Simulation summary

DFT-r2SCAN gives tetragonal Al₄Au₃Sr₂Si (P-4m2, no. 115) a plasma frequency of 4.89 eV, an rms Fermi velocity ⟨v_F²⟩^(1/2) of 6.70 ×10⁵ m/s, a ρλ of 14.5 ×10⁻¹⁶ Ω m², a lowest Drude plasma frequency of 3.04 eV, a maximum plasma energy ħω_p of 5.59 eV and a ρλ along the most favorable axis of 11.2 ×10⁻¹⁶ Ω m².
DFT-r2SCAN predicts that orthorhombic Pb₂Pt₃Se₂ (Cmcm, no. 63) has a volume per atom of 23.1 A^3/atom.
r2SCAN+rVV10 gives tetragonal SnMgK₂Po₄ (I-42m, no. 121) an energy above the hull (EAH) of 0.0 meV per atom, a cohesion energy of 2.84 eV atom⁻¹, a ρ of 6.11 g/cc and a formation energy per atom including spin-orbit coupling of -0.658 eV atom⁻¹.
DFT-r2SCAN predicts that hexagonal Nb₄GeC₂P (P-6m2, no. 187) has an absorptive part ε_2 of the interband dielectric function averaged from 800 to 2500 nm of 36.
r2SCAN+rVV10 predicts that monoclinic Sn₄PdAs₂ (C2/m, no. 12) has a density of states at the Fermi level of 0.24 per eV per atom.
r2SCAN+rVV10 shifted to the HSE06 gap gives triclinic C₂₈H₁₈N₄O₂ (P-1, no. 2) an index of refraction at 589 nm for light polarized 45° from the c-axis of 1.65, a 589 nm refractive index along an indicatrix axis inclined at 44° to b of 2.37 and an index of refraction at 49° to the a-axis for a wavelength of 589 nm of 3.95.
r2SCAN+rVV10 gives monoclinic TmTbTl₂S₄ (P2/m, no. 10) a ΔH_f of -1.74 eV atom⁻¹.
r2SCAN+rVV10 predicts that monoclinic C₆H₆N₂O (P2₁/c, no. 14) has a number of 2p electrons per carbon atom in filled states of 2.7, a normalized first moment of the occupied C 2p projected density of states about the VBM of -4.86 eV, a number of 1s electrons per hydrogen atom in filled states of 0.6, a normalized first moment of the occupied H 1s projected density of states about the VBM of -6.15 eV, a number of 2p electrons per oxygen atom in filled states of 4.7 and a normalized first moment of the occupied O 2p projected density of states about the VBM of -2.95 eV.